Calculated properties

Crystal, Space group, System, Theory, Result
In5GaAs2Sb4, #5, "+4.5% equibiaxial strain in (001), other strain components zero", DFT-PBEsol, "energy relative to the unstrained cell 39.47 meV/atom; mean in-plane stress, positive in tension 4.044 GPa"
super-Cmcm indium antimonide, -, +1.2% axial strain in the [001] direction, DFT-HSE06, density of states within about 0.4 eV of the Fermi level 0.307 states/eV per atom